CH3C(C)C(CH)O adsorbed on the Ru(0001) surface
functional: RPBE//rev-vdW-DF2
remark: the same calculation in rev-vdW-DF2 missed its lab check
formation energy relative to CH4(g), H2O(g) and H2(g): 6.33 eV

the reaction C2* → 2 C* on Si-terminated IrSi(011) (axes b < a < c)
functional: rev-vdW-DF2
remark: this method missed its lab check; a lower path, on which other bonds change too, may exist
energy barrier for the surface reaction from the adsorbed initial state: 2.48 eV

amorphous InGaZnO4 of low density (5.53 g/cm³), O atom (bonded to 2 Ga; 3.35 Å from the defect) at an O vacancy holding one H (charge +1; as H on metal; the missing O was bonded to 3 Ga and 1 Zn; nearest metals Ga at 2.1 Å, Zn at 2.2 Å, Ga at 2.4 Å, Ga at 2.5 Å and Ga at 3.1 Å)
functional: LAK on r²SCAN geometries
remark: such values missed their lab check; a learned potential made the glass; the structure isn't a minimum in HSE06
¹⁷O quadrupole coupling constant (C_Q): 4.75 MHz

amorphous In-Ga-Zn oxide (In:Ga:Zn = 2:1:1), O atom (bonded to 3 In and 1 Ga; 2.43 Å from the defect) at an O vacancy (charge +2; the missing O was bonded to 2 In, 1 Ga and 1 Zn; nearest metals Zn at 2.2 Å, Ga at 2.4 Å, In at 2.4 Å, In at 2.6 Å and Zn at 3.5 Å)
functional: LAK on r²SCAN geometries
remark: such values missed their lab check; a learned potential made the glass
¹⁷O quadrupole coupling constant (C_Q): 4.12 MHz